AlCoF₅ (C2/m, no. 12) was studied in r2SCAN+U, where its electron DOS effective mass equals 40 mₑ, its effective density of states at the conduction band edge at 300 K equals 6.4e+21 per cm³, its energy of the next same-spin conduction band above the lowest conduction band equals 0.82 eV, its m*<sub>DOS</sub>,h equals 29 mₑ, its N<sub>V</sub> (300 K) equals 4e+21 per cm³ and its VB1–VB2 splitting in the spin channel of the VBM equals 0.18 eV.
AuBi<sub>5</sub>Na<sub>2</sub>O<sub>11</sub> (P4/mbm) was studied in r2SCAN meta-GGA, where its electron DOS effective mass equals 0.49 mₑ, its effective density of states at the conduction band edge at 300 K equals 8.7e+18 per cm³, its energy difference between the first and second conduction bands equals 0.29 eV, its effective mass (holes) equals 1.2 mₑ, its m*<sub>DOS</sub>,h equals 3.1 mₑ and its N<sub>V</sub> (300 K) equals 1.4e+20 per cm³.
Within r2SCAN meta-GGA, rruffite (Ca<sub>2</sub>Cu(AsO<sub>4</sub>)<sub>2</sub>·2H<sub>2</sub>O) is found to have an electron DOS effective mass of 10 mₑ, an effective density of states at the conduction band edge at 300 K of 8e+20 per cm³, an energy of the next same-spin conduction band above the lowest conduction band of 0.00 eV, an absolute energy difference between the majority- and minority-spin conduction band edges of 2.04 eV, an effective mass (holes) of 16 mₑ and a m*<sub>DOS</sub>,h of 9.2 mₑ.
TlC<sub>3</sub>H<sub>2</sub>Se (P-1) was studied in r2SCAN meta-GGA, where its electron DOS effective mass equals 1.7 mₑ, its effective density of states at the conduction band edge at 300 K equals 5.5e+19 per cm³, its energy difference between the first and second conduction bands equals 0.01 eV, its effective mass (holes) equals 0.92 mₑ, its m*<sub>DOS</sub>,h equals 2.1 mₑ and its N<sub>V</sub> (300 K) equals 7.5e+19 per cm³.
TlAgCd2Cl8 (P2/m) was studied in r2SCAN+rVV10, where its electron DOS effective mass equals 0.63 mₑ, its effective density of states at the conduction band edge at 300 K equals 1.3e+19 per cm³, its energy difference between the first and second conduction bands equals 2.84 eV, its effective mass (holes) equals 1.7 mₑ, its m*<sub>DOS</sub>,h equals 5.9 mₑ and its N<sub>V</sub> (300 K) equals 3.6e+20 per cm³.
MnGdSbO<sub>6</sub> (P312) was studied in r2SCAN+U, where its electron DOS effective mass equals 12 mₑ, its effective density of states at the conduction band edge at 300 K equals 1.1e+21 per cm³, its energy of the next same-spin conduction band above the lowest conduction band equals 0.05 eV, its effective mass (holes) equals 3.4 mₑ, its m*<sub>DOS</sub>,h equals 3.3 mₑ and its N<sub>V</sub> (300 K) equals 1.5e+20 per cm³.
Hg<sub>2</sub>F<sub>5</sub> (P-1) was studied in r2SCAN meta-GGA, where its electron DOS effective mass equals 7.1 mₑ, its effective density of states at the conduction band edge at 300 K equals 4.8e+20 per cm³, its energy of the next same-spin conduction band above the lowest conduction band equals 0.01 eV, its effective mass (holes) equals 6.7 mₑ, its m*<sub>DOS</sub>,h equals 8.7 mₑ and its N<sub>V</sub> (300 K) equals 6.5e+20 per cm³.
Cu<sub>2</sub>SrF<sub>8</sub> (I-4) was studied in r2SCAN meta-GGA, where its electron DOS effective mass equals 16 mₑ, its effective density of states at the conduction band edge at 300 K equals 1.6e+21 per cm³, its energy difference between the first and second conduction bands equals 0.01 eV, its effective mass (holes) equals 48 mₑ, its m*<sub>DOS</sub>,h equals 28 mₑ and its N<sub>V</sub> (300 K) equals 3.8e+21 per cm³.